- melt-quenched amorphous InGaZnO₄ (quench rate 270 K/ps), Ga atom (bonded to 4 O; 3.97 Å from the defect) at an O vacancy (charge +2; the missing O was bonded to 1 In, 1 Ga and 1 Zn; nearest metals Ga at 1.7 Å, Zn at 2.4 Å, In at 2.9 Å, Zn at 3.1 Å and In at 3.6 Å): HSE06 on r2SCAN geometries (remark: such values missed their lab check; a learned potential made the glass; the structure isn't a minimum in HSE06) C_Q(⁷¹Ga) 17.7 MHz
- polar orthorhombic (Pca21) ZrO2 with Y on 12.5% of the cation sites, Si on 6.25% of the cation sites and compensating vacancies on 3.12% of the O sites, stress-free, one quasi-random Zr26Y4Si2O62 cell, uniform polarization reversal with oxygen crossing the cation planes, through Pbcm: GGA-PBEsol (remark: the same calculation in r2SCAN+rVV10 missed its lab check; real films switch at far lower fields) intrinsic coercive field from the maximum slope of the switching path, forward 16.9 MV/cm, intrinsic coercive field from max. dE/dP along the path, backward switching 23.3 MV/cm
- t-HfO₂ (100) slab in vacuum (P42/nmc, 8 cation layers), indexing cell 3.6 Å × 3.6 Å × 5.2 Å, NH₃ uptake of 1 per 37 Å² per side: one-shot HSE06 on r2SCAN+rVV10 orbitals and geometries (remark: not checked against measurements; it may have no barrier to the lower form; sensitive to the arrangement of H; only metastable; the k-mesh can miss a band edge) electron affinity from the bulk CBM, averaged over both surfaces 0.65 eV
- bromine-passivated silicon (001) surface with 2×1 periodicity, neutral Ge atom on Si's site, 2.36 nm² supercell: ωB97M-V//r2SCAN+rVV10 (remark: r2SCAN+rVV10 missed its lab check) energy of the atom in the outermost layer relative to the ninth layer 0.25 eV, E_seg(9→2), negative = favourable -0.03 eV, third-layer segregation energy between the dimer rows, referenced to the ninth layer, negative if favourable -0.03 eV, energy change on moving the atom from the ninth to the third layer, beneath a dimer row 0.02 eV, fourth-layer segregation energy between the dimer rows, referenced to the ninth layer, negative if favourable -0.03 eV, segregation energy to the 4th atomic layer from the 9th, under a dimer row (negative = energetically favored) 0.03 eV